Computed values

crystal, symmetry, system, theory, remark, result
SrKCO₃F, No. 187, under uniaxial strain of -0.75% in the [0001] direction, GGA-PBEsol, doubtful, reciprocal of the direction-averaged inverse hole effective mass 1.808 m0
BiCuSbCl, No. 156, -, PBE+D3(BJ), doubtful, reciprocal of the direction-averaged inverse hole effective mass 0.193 m0
Bi₂SeTe₂, -, "two-dimensional crystal, in-plane uniaxial ε = -2%, ⊥ shortest lattice translation", GGA-PBE, doubtful, reciprocal of the direction-averaged inverse hole effective mass 0.418 m0
Ti₂ZrBa₃O₉, No. 25, -, r²SCAN, doubtful, reciprocal of the direction-averaged inverse hole effective mass 1.349 m0
hafnium titanate (HfTiO₄), No. 47, under uniaxial strain of -0.75% in the [010] direction, r²SCAN, -, reciprocal of the direction-averaged inverse hole effective mass 2.082 m0; elastic strain energy 0.942 meV atom⁻¹; uniaxial stress (tension positive) -3.240 GPa
zirconium disulfide (ZrS₂), No. 164, (0001) in-plane biaxial strain of -0.5%, DFT-LDA, -, reciprocal of the direction-averaged inverse hole effective mass 0.571 m0
HgCdBeSe₃, No. 156, -, DFT-LDA, doubtful: the gap is so narrow that the bands may be inverted, reciprocal of the direction-averaged inverse hole effective mass 0.079 m0
SnGe4Si7, Cm, +1.5% uniaxial strain along [010], GFN1-xTB (tight binding), doubtful: the gap is so narrow that the bands may be inverted, reciprocal of the direction-averaged inverse hole effective mass 0.214 m0
GeSc₂Se₂Te₂, No. 119, -, r²SCAN, -, reciprocal of the direction-averaged inverse hole effective mass 0.408 m0
tetragonal bismuth oxide bromide, -, under uniaxial strain of -0.75% in the [100] direction, DFT-LDA, doubtful, reciprocal of the direction-averaged inverse hole effective mass 1.023 m0
MgSnO₂, -, "two-dimensional crystal, strained +1% along both in-plane axes", r²SCAN, doubtful, reciprocal of the direction-averaged inverse hole effective mass 1.528 m0
Sc₄PO₄Cl, No. 12, -, GGA-PBE, doubtful, reciprocal of the direction-averaged inverse hole effective mass 0.592 m0
TiAlSnLaO₆, No. 216, -3.6% axial strain along [001] at fixed cross-section, GGA-PBE, -, reciprocal of the direction-averaged inverse hole effective mass 0.542 m0
K2SnCl6, Fm-3m, -1.2% uniaxial strain along [110], PW91, doubtful, reciprocal of the direction-averaged inverse hole effective mass 1.601 m0
MnNiP2S6, C2, -, vdW-DF-cx, doubtful: the gap is so narrow that the bands may be inverted, reciprocal of the direction-averaged inverse hole effective mass 0.736 m0
MgCaSeTe, No. 160, -, LDA (VWN), -, reciprocal of the direction-averaged inverse hole effective mass 0.362 m0
LaYSc2O6, Fm-3m, -, GGA-PBEsol, -, reciprocal of the direction-averaged inverse hole effective mass 0.688 m0
TiHfSrBaO₆, No. 123, -, GGA-PBEsol, doubtful, reciprocal of the direction-averaged inverse hole effective mass 1.258 m0
Ga₆P₄SbAs, No. 6, (001) in-plane biaxial strain of -1.2%, GGA-PBEsol, -, reciprocal of the direction-averaged inverse hole effective mass 0.166 m0; elastic strain energy 3.662 meV atom⁻¹; average in-plane stress (tensile positive) -2.154 GPa
AlGaInN₃, No. 44, "+3.6% (001) biaxial strain, out-of-plane dimension fixed", GGA-PBEsol, -, reciprocal of the direction-averaged inverse hole effective mass 0.311 m0; elastic strain energy 34.34 meV atom⁻¹; average in-plane stress (tensile positive) 11.68 GPa
thortveitite-type indium germanate, -, (010) in-plane biaxial strain of +2.4%, GGA-PBE, doubtful, reciprocal of the direction-averaged inverse hole effective mass 0.988 m0
Ga₄In₃P₇, No. 160, -, GGA-PBEsol, -, reciprocal of the direction-averaged inverse hole effective mass 0.206 m0
AgSrSeBr, No. 129, -, GGA-PBEsol, -, reciprocal of the direction-averaged inverse hole effective mass 0.496 m0
Li2TaNbO6, R3, +2.4% biaxial strain in the (0001) plane, r²SCAN, -, reciprocal of the direction-averaged inverse hole effective mass 2.050 m0
PBr3, P63, -, DFT-LDA, -, reciprocal of the direction-averaged inverse hole effective mass 9.065 m0; Voigt–Reuss–Hill shear modulus 12.15 GPa; Young's modulus E in the Hill approximation 31.26 GPa; second-order elastic constant C11 41.90 GPa; second-order elastic constant C12 14.68 GPa
CdPb₃SSe₃, No. 160, (0001) in-plane biaxial strain of -1%, GGA-PBEsol, -, reciprocal of the direction-averaged inverse hole effective mass 0.206 m0; elastic strain energy 1.386 meV atom⁻¹; average in-plane stress (tensile positive) -0.816 GPa
Na3SbSeS3, R3m, "-2.25% biaxial strain in the (0001) plane, other dimensions held", mBJ, -, reciprocal of the direction-averaged inverse hole effective mass 1.091 m0
Ag2GaAlO4, C2/m, at 20 GPa, GGA-PBEsol, doubtful, reciprocal of the direction-averaged inverse hole effective mass 1.129 m0
cesium hafnium chloride (Cs₂HfCl₆), No. 225, (110) in-plane biaxial strain of -1.5%, GGA-PBEsol, doubtful, reciprocal of the direction-averaged inverse hole effective mass 1.775 m0
scandium aluminate (ScAlO₃), No. 161, under uniaxial strain of +2.4% in the [11-20] direction, GGA-PBE, -, reciprocal of the direction-averaged inverse hole effective mass 1.054 m0; elastic strain energy 4.763 meV atom⁻¹; uniaxial stress (tension positive) 6.590 GPa
ZrHfGeSiO₈, No. 82, (001) in-plane biaxial strain of +0.8%, GGA-PBE, doubtful, reciprocal of the direction-averaged inverse hole effective mass 1.533 m0
CsGeI₂Br, No. 47, +2% axial strain along [100] at fixed cross-section, GGA-PBEsol, -, reciprocal of the direction-averaged inverse hole effective mass 0.309 m0; elastic strain energy 1.388 meV atom⁻¹; uniaxial stress (tension positive) 0.601 GPa